Simulation summary

LaIrSbO6 (P-31c) by MS1 (remark: doubtful: it includes the strain energy of another functional's geometry) -> energy difference ΔE with respect to the P312 ordered configuration 0.169 meV per atom
TlMgSbBr6 (P-31m, No. 162) by r²SCAN -> energy difference ΔE with respect to the P312 ordered configuration 38.60 meV per atom
BaIrAlO6 (P-31c, No. 163) by vdW-DF (remark: doubtful: it includes the strain energy of another functional's geometry) -> energy difference ΔE with respect to the P312 ordered configuration -0.367 meV per atom
MgTlO6Br (P-31m, No. 162) by SCAN (remark: doubtful: it includes the strain energy of another functional's geometry) -> energy difference ΔE with respect to the P312 ordered configuration 366.0 meV per atom
LaPtSbO6 (P-31c, No. 163) by HSE06 -> energy difference ΔE with respect to the P312 ordered configuration -0.161 meV per atom
RbLiPtF6 (P-31m, No. 162) by AM05 (remark: doubtful: it includes the strain energy of another functional's geometry) -> energy difference ΔE with respect to the P312 ordered configuration 554.8 meV per atom
YZrSbO6 (P-31c) by HSE06 -> energy difference ΔE with respect to the P312 ordered configuration -2.970 meV per atom
CdGeTeO6 (P-31c) by r²SCAN -> energy difference ΔE with respect to the P312 ordered configuration -0.269 meV per atom